Calculated properties

AlGaInBSb4 (010) surface (Cm), film thickness 4.3 Å / GGA-PBE / nearest-neighbor distance averaged over all atoms: 2.455 Å / slab thickness between the outermost nuclei: 3.865 Å / separation of the closest pair of atoms: 2.210 Å
β-Ga2O3 (C2/m), (100) surface, 6.1 Å film / PW91 (remark: doubtful: it includes the strain energy of another functional's geometry) / surface formation energy: 0.4 J m⁻²
cubic Laves phase Rh2Ca, O(i)[0], cell size N_atoms = 24 / WC / electronic density of states near the Fermi level (within about 0.4 eV): 0.856 states/eV per atom
Si5P6O25 (R-3), V(O)[0] (site 3 of 5), supercell size: 36 atoms, reference: pure elements / r2SCAN meta-GGA (remark: doubtful: it includes the strain energy of another functional's geometry) / E_form: 5.5 eV